When TiCuAgF$_{8}$ in P3m1 is calculated with r2SCAN+SOC (remark: doubtful: the cell and its end members may not have kept one structure), the ΔH$_{mix}$ relative to TiAg$_{2}$F$_{8}$ (P$\bar{3}$m1) and TiCu$_{2}$F$_{8}$ (P$\bar{3}$m1) is 14.24 meV per atom.